Simulation summary

gas-phase reaction Ru(EtCp)(dmpd) → Ru(EtCp) + dmpd, dmpd: 2,4-dimethylpentadienyl; a collision-limit estimate on ωB97M-V//PBE0-D3(BJ) with Lindemann falloff (remark: not checked against measurements; unsure, as CCSD(T) disagrees); log10 of an upper bound on the rate constant in s⁻¹ (300 °C, in 100 Pa of N2): -24.2
the gas-phase reaction CH3CHNH → CH2CHNH + H; a collision-limit estimate on r2SCAN-D4//PBE0-D3(BJ) with Lindemann falloff (remark: not checked against measurements); log10 of an upper bound on the rate constant in s⁻¹ (300 °C, in 100 Pa of N2): -16.2
gas-phase reaction RhF3 → RhF2 + F; a collision-limit estimate on ωB97M(2)//PBE0-D3(BJ) with Lindemann falloff (remark: not checked against measurements); log10 of an upper bound on the rate constant in s⁻¹ (300 °C, in 100 Pa of N2): -10.0
gas-phase reaction Sc(MeCp)3 → Sc(MeCp)2 + MeCp; a collision-limit estimate on PBE0-D3(BJ) with Lindemann falloff (remark: not checked against measurements); log10 of an upper bound on the rate constant in s⁻¹ (300 °C, in 100 Pa of N2): -4.7
gas-phase reaction Al(CH3CH(CH2)CH3)2(CH3) → Al(CH3CH(CH2)CH3)(CH3CHCH2)(CH3) + CH3; a collision-limit estimate on PBE0-D3(BJ) with Lindemann falloff (remark: not checked against measurements); log10 of an upper bound on the rate constant in s⁻¹ (300 °C, in 100 Pa of N2): -8.7
the gas-phase reaction CF2CCHC(CF2)OH → CF2CCHC(CF2)O + H; a collision-limit estimate on CCSD(T)//PBE0-D3(BJ) with Lindemann falloff (remark: not checked against measurements); log10 of an upper bound on the rate constant in s⁻¹ (300 °C, in 100 Pa of N2): -14.7
gas-phase reaction cyclo[C(CH3)(SiH3)CHCHCHCH] → cyclo[C(SiH3)CHCHCHCH] + CH3; a collision-limit estimate on ωB97M(2)//PBE0-D3(BJ) with Lindemann falloff (remark: not checked against measurements); log10 of an upper bound on the rate constant in s⁻¹ (300 °C, in 100 Pa of N2): -8.6
gas-phase reaction Al(iPr-amd)Cl2 → Al(iPr-amd)Cl + Cl, iPr-amd: N,N'-diisopropylacetamidinate; a collision-limit estimate on PBE0-D3(BJ) with Lindemann falloff (remark: not checked against measurements); log10 of an upper bound on the rate constant in s⁻¹ (300 °C, in 100 Pa of N2): -29.4
gas-phase reaction SiCl(CH3)3 → SiCl(CH3)2 + CH3; a collision-limit estimate on ωB97M-V//PBE0-D3(BJ) with Lindemann falloff (remark: not checked against measurements); log10 of an upper bound on the rate constant in s⁻¹ (300 °C, in 100 Pa of N2): -17.2
the gas-phase reaction MoOF3 → MoF3 + O; a collision-limit estimate on PBE0-D3(BJ) with Lindemann falloff (remark: not checked against measurements); log10 of an upper bound on the rate constant in s⁻¹ (300 °C, in 100 Pa of N2): -34.8
gas-phase reaction CH3CH2I → C2H5 + I; a collision-limit estimate on PBE0-D3(BJ) with Lindemann falloff (remark: not checked against measurements); log10 of an upper bound on the rate constant in s⁻¹ (300 °C, in 100 Pa of N2): -5.4
the gas-phase reaction Al(CH3CH(CH2)CH3)2(CH2CHCH2) → Al(CH3CH(CH2)CH3)(CH2CHCH2)(CH3) + CH3CHCH2; transition-state theory on ωB97M-V//PBE0-D3(BJ) with Lindemann falloff (remark: this method missed its lab check on main-group rates; a bond opens before this saddle, over an unknown barrier); log10 of an upper bound on the rate constant in s⁻¹ (300 °C, in 100 Pa of N2): -0.8
gas-phase reaction Sc(N(CH3)2)3 → Sc(CH3NCH2)(N(CH3)2) + HN(CH3)2; transition-state theory on ωB97M-V//PBE0-D3(BJ) with Lindemann falloff (remark: this method missed its lab check on main-group rates; the saddle lies below the separated products); log10 of an upper bound on the rate constant in s⁻¹ (300 °C, in 100 Pa of N2): -3.2
gas-phase reaction Pt(acac)2 → Pt(acac)(CH3) + CH3C(O)CHCO, acac: acetylacetonate; transition-state theory on PBE0-D3(BJ) with Lindemann falloff (remark: the same calculation in ωB97M-V missed its lab check on main-group rates; the saddle lies below the separated products; a bond opens before this saddle, over an unknown barrier); log10 of an upper bound on the rate constant in s⁻¹ (300 °C, in 100 Pa of N2): -6.0
gas-phase reaction Nb((CH3)3CN)(N(CH3)2)3 → Nb(CH3C(CH3)N)(N(CH3)2)3 + CH3; a collision-limit estimate on r2SCAN-D4//PBE0-D3(BJ) with Lindemann falloff (remark: not checked against measurements); log10 of an upper bound on the rate constant in s⁻¹ (300 °C, in 100 Pa of N2): -2.9
the gas-phase reaction HMe-amd → CH3NC(CH3)NH + CH3, HMe-amd: N,N'-dimethylacetamidine; a collision-limit estimate on ωB97M(2)//PBE0-D3(BJ) with Lindemann falloff (remark: not checked against measurements); log10 of an upper bound on the rate constant in s⁻¹ (300 °C, in 100 Pa of N2): -12.1